compound; case; method; result
first transition state in the aqueous cleavage of the Hf-N bond of Hf(NH2)3-NHHf(NH2)3 (a cluster model of a nitrogen-rich nitride of Hf) by HF with H3O⁺; "3 further explicit waters, etchant at 1 mol/L, its parts already together, a path on which the metal first binds the new group; at this point: Hf-F forms"; ωB97M-V/SMD//B3LYP-D4; "Hf-N Wiberg bond order (bond to the leaving group) 0.54; intrinsic atomic orbital charge on the central Hf 1.72 e; intrinsic atomic orbital charge on the leaving N -0.95 e; Hf-F Wiberg bond order (forming bond) 0.09"
the fourth transition state in the aqueous cleavage of the Hf-N bond of Hf(NH2)3-NHHf(NH2)3 (a cluster model of a nitrogen-rich nitride of Hf) by H3PO4; "3 further explicit waters, etchant at 1 mol/L, a path on which the metal first binds the new group; at this point: H transfer"; ωB97M-V/SMD//B3LYP-D4; "Hf-N Wiberg bond order (bond to the leaving group) 0.42; intrinsic atomic orbital charge on the central Hf 1.64 e; intrinsic atomic orbital charge on the leaving N -0.94 e"